Simulation summary

Formula & Symmetry & Case & Functional & Remark & Anisotropic ¹⁹³Ir hyperfine constant b (A∥ = a + 2b) [MHz] \\
\hline
corundum (Al$_2$O$_3$) & - & $\mathrm{Ir_{Al}}$, charge -1, spin 1/2, about C1 symmetry, nucleus: Ir with 6 O at 2.04 to 2.27 Å, part of the defect and with the most spin & DD-PBE0 on HSE06 geometries & transition-metal guests' couplings missed their lab check; the orbital term is left out, and may be large; the isotropic part lacks core polarization & 20.7 \\
α-quartz SiO2 & P3221 & Ir on Si's site, charge -2, spin 1/2, about C1 symmetry, nucleus: Ir with 4 O at 1.98 to 2.05 Å, part of the defect and with the most spin & hybrid DFT (HSE06) & transition-metal guests' couplings missed their lab check; the orbital term is left out, and may be large; the isotropic part lacks core polarization; in a test radical the isotropic part was over 25% off the all-electron value & -23.6 \\